First-principles data

Ba3Lu4O9 in R32, #155 was studied in a search for hops corrected in HSE06 (with a learned potential, which alone relaxed some or all structures) (remark: here with no correction for the supercell's size), where its migration barrier for O by vacancies in all three directions, by HSE06 equals 0.59 eV.
Within a search for hops corrected in HSE06 (with a learned potential, which alone relaxed some or all structures), AlTaO4 in Pbcn (ion: O, by: vacancy, directions: 3) (remark: here with no correction for the supercell's size) is found to have a migration barrier for O by vacancies in all three directions, by HSE06 of 1.97 eV.
CuCr2O4 in I41/amd (ion: O, by: vacancy, directions: 3) was studied in a search for hops corrected in HSE06 (with a learned potential, which alone relaxed some or all structures), where its migration barrier for O by vacancies in all three directions, by HSE06 equals 1.52 eV.
scheelite hafnium germanate was studied in a search for hops corrected in HSE06 (with a learned potential, which alone relaxed some or all structures), where its migration barrier for O by vacancies in all three directions, by HSE06 equals 1.49 eV.
Within a search for hops corrected in HSE06 (with a learned potential, which alone relaxed some or all structures), perovskite LaTmO3 (remark: here with no correction for the supercell's size) is found to have a migration barrier for O by vacancies in all three directions, by HSE06 of 0.49 eV.
polar orthorhombic hafnia in Pca2_1, #29 was studied in a search for hops corrected in HSE06 (with a learned potential, which alone relaxed some or all structures) (remark: here with no correction for the supercell's size), where its migration barrier for O by vacancies in all three directions, by HSE06 equals 0.91 eV.
Within HSE06 (on a learned potential's structures, which DFT didn't relax again where its forces were small, with any size correction from that potential's own relaxations, and in HSE06's lattice), TiSnO4 in P-42_1m, #113 (ion: O, by: vacancy, directions: 3) (remark: here with no correction for the supercell's size) is found to have a migration barrier for O by vacancies in all three directions, by HSE06 of 1.71 eV.